{"formula": "RbClF2", "sg": "C2/m", "xc": "PET-MAD-S 1.6+D3(BJ) (machine-learned potential)", "formation energy [eV per atom]": -1.86}
{"formula": "ordered Ba2SnSe0.5S3.5", "sg": "P1", "xc": "PET-OMat-S (machine-learned potential)", "frequency of the lowest Γ-point optical mode (negative values denote imaginary frequencies) [1/cm]": 47.63}
{"formula": "PbSnAu2Ag2O4", "sg": "C2", "case": "-1% biaxial strain in the (001) plane", "xc": "DFT (r2SCAN)", "unit-cell parameter a [Å]": 8.304, "b [Å]": 9.012, "c lattice constant [Å]": 6.036, "density ρ [g/cm³]": 9.661, "average nearest-neighbor distance [Å]": 2.095, "minimum distance from O to its nearest neighbors [Å]": 2.041}
{"formula": "Al2NiMo", "sg": "Fm-3m", "xc": "hybrid DFT (HSE06)", "frequency of the lowest Γ-point optical mode (negative values denote imaginary frequencies) [1/cm]": 196.2}
{"formula": "t-HfO2", "case": "+3.6% shear strain between [001] and [110]", "xc": "DFT (LDA)", "frequency of the lowest Γ-point optical mode (negative values denote imaginary frequencies) [1/cm]": 104.8}
{"formula": "Ru2W3Ta", "sg": "Cmmm", "xc": "hybrid DFT (HSE06)", "remark": "doubtful: it includes the strain energy of another functional's geometry", "formation energy [eV per atom]": 0.04}
{"formula": "Sc2VC2", "sg": "C2/c", "xc": "DFT (r2SCAN)", "formation energy [eV per atom]": -0.71}
{"formula": "Pd2LaSr", "sg": "P4/mmm", "xc": "PET-MAD-S 1.6 (machine-learned potential)", "remark": "without LO-TO splitting", "highest Γ-point phonon frequency [1/cm]": 145}
{"formula": "Sc2InGaN4", "sg": "P3m1", "case": "+1.6% uniaxial strain along [0001], other dimensions held", "xc": "DD-r2SCANH", "calculated smallest direct gap [eV]": 2.563}
{"formula": "AgNi7", "sg": "Fm-3m", "xc": "DFT (r2SCAN)", "V/N [Å³ per atom]": 11.4}
{"formula": "TiZnF6", "sg": "Fm-3m", "xc": "DFT (r2SCAN)", "frequency of the lowest Γ-point optical mode (negative values denote imaginary frequencies) [1/cm]": -44.04, "direction-averaged optical dielectric constant": 2.367, "zero-frequency electronic refractive index (directional average)": 1.538, "extraordinary minus ordinary refractive index": 0.000}
{"formula": "Lu2Ba2O5", "sg": "P4/mmm", "case": "at 12 GPa", "xc": "MACE-MPA-0 (machine-learned potential)", "V/N [Å³ per atom]": 15.9}